Calculated properties

We ran HSE06 hybrid DFT on Bi4Au3Y3 (I-43d, No. 220) and found that its theoretical minimum vertical gap between the valence and conduction bands is 0.91 eV, its theoretical band gap including spin-orbit coupling is 0.54 eV and its theoretical minimum vertical band gap in the presence of SOC is 0.68 eV.
When VK2OF5 (Cm, No. 8) is calculated with r2SCAN meta-GGA, the theoretical minimum vertical gap between the valence and conduction bands is 3.32 eV.
When Rb2AcPuS4 (P2/m) is calculated with HSE06 hybrid DFT, the theoretical minimum vertical gap between the valence and conduction bands is 2.48 eV.
We ran r²SCAN+U on RhCoAgF6 (P312, No. 149) and found that its theoretical minimum vertical gap between the valence and conduction bands is 2.21 eV.
When Np2YNa3Se6 (C2/m, No. 12) is calculated with HSE06 hybrid DFT, the theoretical minimum vertical gap between the valence and conduction bands is 1.82 eV.
We ran r²SCAN+U on BaIn2UBr8 (P2/m) and found that its theoretical minimum vertical gap between the valence and conduction bands is 1.15 eV and its theoretical band gap including spin-orbit coupling is 1.13 eV.
When UGeI6 (C2/m, No. 12) is calculated with HSE06 hybrid DFT, the theoretical minimum vertical gap between the valence and conduction bands is 2.17 eV.
When Ge4Sb2Te7 (R-3m, No. 166) is calculated with GW (G₀W₀@HSE06), the theoretical minimum vertical gap between the valence and conduction bands is 0.59 eV, the VBM quasiparticle weight Z is 0.77, the renormalisation factor Z at the conduction-band minimum is 0.77, the theoretical band gap including spin-orbit coupling is 0.39 eV and the theoretical minimum vertical band gap in the presence of SOC is 0.39 eV.
We ran HSE06 hybrid DFT on FeSbP4O14 (Pna2_1, No. 33) and found that its theoretical minimum vertical gap between the valence and conduction bands is 4.25 eV and its theoretical band gap including spin-orbit coupling is 4.21 eV.
When CoV3P6O24 (P1, No. 1) is calculated with HSE06 hybrid DFT, the theoretical minimum vertical gap between the valence and conduction bands is 2.55 eV.
When Dion–Jacobson layered perovskite Nb2LaCsO7 is calculated with HSE06 hybrid DFT, the theoretical minimum vertical gap between the valence and conduction bands is 3.35 eV and the theoretical band gap including spin-orbit coupling is 3.07 eV.
We ran HSE06 hybrid DFT on C3H7MnNO6 (Pna2_1, No. 33) and found that its theoretical minimum vertical gap between the valence and conduction bands is 4.93 eV.
When K2HAsO4·6H2O (Cc, No. 9) is calculated with HSE06 hybrid DFT, the theoretical minimum vertical gap between the valence and conduction bands is 6.35 eV and the theoretical band gap including spin-orbit coupling is 6.29 eV.
We ran HSE06 hybrid DFT on C11H12AgBrN2 (P-1, No. 2) and found that its theoretical minimum vertical gap between the valence and conduction bands is 4.05 eV and its theoretical band gap including spin-orbit coupling is 3.85 eV.
We ran r2SCAN meta-GGA on Cd2GeO4 (Fddd, No. 70) and found that its theoretical minimum vertical gap between the valence and conduction bands is 1.84 eV.
We ran HSE06 hybrid DFT on HfCaSi2O7 (C2, No. 5) and found that its theoretical minimum vertical gap between the valence and conduction bands is 6.95 eV, its theoretical band gap including spin-orbit coupling is 6.95 eV and its theoretical minimum vertical band gap in the presence of SOC is 6.95 eV.
We ran r²SCAN+rVV10 on Sr2RbCsAs2 (P4mm, No. 99) and found that its theoretical minimum vertical gap between the valence and conduction bands is 1.47 eV.
When OsFeSr4O8 (Cmmm, No. 65) is calculated with HSE06 hybrid DFT, the theoretical minimum vertical gap between the valence and conduction bands is 2.39 eV.
When SnMnZnO4 (P4_122, No. 91) is calculated with r²SCAN+U, the theoretical minimum vertical gap between the valence and conduction bands is 1.68 eV and the theoretical band gap including spin-orbit coupling is 1.68 eV.
We ran HSE06 hybrid DFT on Cu3Ga2Se6O18 (P2_1/c, No. 14) and found that its theoretical minimum vertical gap between the valence and conduction bands is 3.39 eV.
When BaCdS2O8 (C2/m, No. 12) is calculated with HSE06 hybrid DFT, the theoretical minimum vertical gap between the valence and conduction bands is 6.44 eV and the theoretical band gap including spin-orbit coupling is 6.35 eV.
We ran HSE06 hybrid DFT on PaS3 (P2_1/m, No. 11) and found that its theoretical minimum vertical gap between the valence and conduction bands is 1.90 eV, its theoretical band gap including spin-orbit coupling is 1.78 eV and its theoretical minimum vertical band gap in the presence of SOC is 1.82 eV.
We ran r²SCAN+rVV10 on C3HI2NS (P21/c) and found that its theoretical minimum vertical gap between the valence and conduction bands is 3.19 eV and its theoretical band gap including spin-orbit coupling is 3.05 eV.
We ran GW (G₀W₀@r²SCAN) on Au2ZnO4 (I4_1/a, No. 88) and found that its theoretical minimum vertical gap between the valence and conduction bands is 2.77 eV, its VBM quasiparticle weight Z is 0.76, its renormalisation factor Z at the conduction-band minimum is 0.75, its theoretical band gap including spin-orbit coupling is 2.70 eV and its theoretical minimum vertical band gap in the presence of SOC is 2.74 eV.